First-principles data

| formula | symmetry | case | method | result |
|---|---|---|---|---|
| TiSi$_2$C$_3$ | I$\bar{4}$m2, no. 119 | (001)-plane biaxial strain: +3% | PET-OMat-S (machine-learned potential) | energy difference ΔE with respect to the unstrained lattice 19.14 meV/atom; mean in-plane stress σ$_∥$ (positive = tensile) 8.587 GPa |
| rutile-type SiO$_2$ | - | uniaxial ε_[110] = -3.6%, ε$_⊥$ = 0 | PET-OMAD-S (machine-learned potential) | energy difference ΔE with respect to the unstrained lattice 21.59 meV/atom; longitudinal stress in uniaxial tension (+) or compression (−) -26.01 GPa |